DFT results

A neutral Rh vacancy in RhMoNbTa (space group F-43m) (32-atom supercell) was studied in r2SCAN, where its mean outward NN displacement Δr around the defect equals -0.082 Å and its largest displacement magnitude among host-lattice atoms equals 0.119 Å.